Simulation summary

r2SCAN+rVV10 predicts that R-3m NaRhO2(10-14) on P42/mnm SnO2(100) has a work per unit area to separate the interface into two free surfaces of 1.38 J/m^2, a minimum interfacial distance of 1.98 Å and an interface dipole of -2.23 eV.
r2SCAN+rVV10 gives orthorhombic YF3(010) with a tetragonal MgF2(110) overlayer a work per unit area to separate the interface into two free surfaces of 0.877 J/m^2, a minimum interfacial distance of 1.92 Å and an interface dipole of 1.09 eV.
r2SCAN+rVV10 predicts that F-43m ZnTe(110) on R-3c Al2O3(0001) has a work per unit area to separate the interface into two free surfaces of 0.519 J/m^2, a minimum interfacial distance of 1.94 Å and an interface dipole of 0.353 eV.
r2SCAN+rVV10 predicts that rhombohedral RbSmSe2(10-14) with a rhombohedral Ba2NF(10-14) overlayer has a work per unit area to separate the interface into two free surfaces of 0.659 J/m^2, a minimum interfacial distance of 2.21 Å and an interface dipole of -1.60 eV.
r2SCAN+rVV10 predicts that tetragonal BaTiO3(110) with a mullite-type Bi2Al4O9(100) overlayer has a work per unit area to separate the interface into two free surfaces of 0.700 J/m^2, a minimum interfacial distance of 1.85 Å and an interface dipole of -0.927 eV.
r2SCAN+rVV10 gives the Sb(0001)/TiO2-ended cubic perovskite-type SrTiO3(001) interface (remark: this method failed a lab check: a work of adhesion's change between two substrates) a reversible work per unit area to separate the interface into two free surfaces of 0.420 J/m^2 and a work of adhesion (limited to the metal's work of cohesion) of 0.418 J/m^2.
r2SCAN+rVV10 gives Ia-3 La2O3(110) on P-4m2 AlGaAs2(112) [zincblende (110)] a work per unit area to separate the interface into two free surfaces of 1.62 J/m^2, a minimum interfacial distance of 1.76 Å and an interface dipole of -3.25 eV.
r2SCAN+rVV10 gives cuprite Cu2O(111) with an antifluorite Na2Te(111) overlayer a work per unit area to separate the interface into two free surfaces of 0.782 J/m^2, a minimum interfacial distance of 2.21 Å and an interface dipole of -2.14 eV.
r2SCAN+rVV10 predicts that P21/c Pt5Se4(001) on R-3c AlF3(10-14) (remark: this method failed a lab check: work of separation) has a work per unit area to separate the interface into two free surfaces of 0.543 J/m^2.
r2SCAN+rVV10 predicts that orthorhombic AlInN2(110) [wurtzite (10-10)] with a tetragonal Ba4As2O(001) overlayer, fit 3 has a work per unit area to separate the interface into two free surfaces of 1.81 J/m^2, a minimum interfacial distance of 2.50 Å and an interface dipole of -1.42 eV.
r2SCAN+rVV10 gives zinc-blende AlSb(110) with a B2 HoMg(110) overlayer (remark: this method failed a lab check: work of separation) a work per unit area to separate the interface into two free surfaces of 1.72 J/m^2.
r2SCAN+rVV10 gives Fd-3m Ca2Ta2O7(110) on I-42d CuGaS2(110) a work per unit area to separate the interface into two free surfaces of 0.738 J/m^2, a minimum interfacial distance of 1.89 Å and an interface dipole of -1.02 eV.